DFT results

Q: What does HISS give for tetragonal SnAgZr (space group I4mm, tetragonal)?
A: The mean atomic volume is 20.9 Å3/atom.

Task: estimate the r²SCAN result for rhombohedral ordered Mg0.2Hg0.6Zn0.2Te (space group R3m, rhombohedral) (external pressure of 3 GPa).
Answer: lattice parameter a 4.465 angstrom, length of lattice vector c 55.05 angstrom, theoretical density 6.967 g cm⁻³, average nearest-neighbor distance 2.721 angstrom, shortest bond length from Zn to its first coordination sphere 2.618 angstrom and longest center-to-vertex distance in the Zn coordination polyhedron 2.679 angstrom

Q: What does r²SCAN give for orthorhombic ordered Cd0.2Hg0.2Zn0.6Te (space group Imm2, orthorhombic)?
A: The wavenumber of the lowest-lying optical phonon at the Brillouin zone centre (negative if imaginary) is 24.27 cm⁻¹, the lattice thermal conductivity at 300 K, averaged over x, y and z is 2.294 W m⁻¹ K⁻¹ and the mean κ_lat of the monoisotopic crystal at T = 300 K is 2.329 W m⁻¹ K⁻¹.

Q: What does r2SCAN+SOC give for monoclinic Co3RhRu2Ta2 (space group C2/m, monoclinic)?
A: The theoretical E_gap is 0.00 eV.

Q: What does HSE06 give for cubic AlMn (space group Pm-3m, cubic) ((111) plane strained biaxially by +2%)?
A: The mean atomic volume is 15.5 Å3/atom.

Q: What does LDA give for orthorhombic Ag2CsF3 (space group Immm, orthorhombic)?
A: The mean atomic volume is 17.3 Å3/atom.

Q: What does HSE06 give for orthorhombic V5Ge (space group Cmmm, orthorhombic) (lattice fixed to that of Nb5Ge)?
A: The theoretical E_gap is 0.00 eV.

Task: estimate the LDA result for monoclinic Nb2TaTe6H3 (space group Cm, monoclinic) (remark: doubtful).
Answer: hole effective mass (harmonic mean over directions) 0.380 m_0

Q: What does LDA give for orthorhombic Rh3Pt (space group Cmmm, orthorhombic)?
A: The electronic density of states near the Fermi level (within about 0.2 eV) is 1.419 states/eV per atom and the average v_F is 4.284 10⁵ m/s.

Q: What does PBEsol give for Ag2Al2S3Te (space group C2)?
A: The average electron effective mass is 0.19 m_0.

Task: estimate the HISS result for rhombohedral BiIn2RbI6 (space group R3, rhombohedral) (remark: without LO-TO splitting).
Answer: maximum zone-center phonon frequency (no LO-TO splitting) 111 cm⁻¹

Q: What does PET-MAD-S 1.6 (machine-learned potential) give for orthorhombic AgZn3Pt4La2 (space group C222, orthorhombic)?
A: The polycrystalline shear modulus in the Voigt-Reuss-Hill approximation is 23.38 GPa, the Hill Young's modulus E_H is 65.59 GPa, the highest Γ-point phonon frequency of the simulation cell is 196.3 cm⁻¹, the mixing enthalpy with respect to I4/mmm LaPt2Zn2 and I4/mmm LaPt2Ag2 is 11.6 meV atom⁻¹, the Poisson's ratio (Hill) is 0.403 and the polycrystalline longitudinal sound velocity is 3.538 km/s.

Task: estimate the PBEsol result for YRu2GaSi (space group I4mm).
Answer: ρ(300 K) 45.9 micro-ohm cm

Task: estimate the PBEsol result for orthorhombic Ag2AuNi5 (space group Fmm2, orthorhombic).
Answer: incompressibility 181 GPa

Q: What does LDA give for cubic Ta3Te (space group Pm-3n, cubic)?
A: The theoretical E_gap is 0.00 eV.

Task: estimate the optB88-vdW result for NbIrAgAl (space group F-43m).
Answer: enthalpy of formation -0.25 eV per atom